First-principles data

PBEsol at r2SCAN's lattice run on monoclinic HfO2 [P21/c, No. 14], C_O–Sc_Hf complex, q = +3, 3-coordinate O site, point group C1 finished: ⟨d(C–O)⟩ over 2 O neighbors of the defect C = 1.342 angstrom
PBEsol at r2SCAN's lattice run on alpha-quartz SiO2 [P3221, No. 154], C_Si–Cu_i complex, C2 geometry, q = +1 (remark: the structure may be metastable in r2SCAN) finished: ⟨d(C–O)⟩ over 2 O neighbors of the defect C = 1.359 angstrom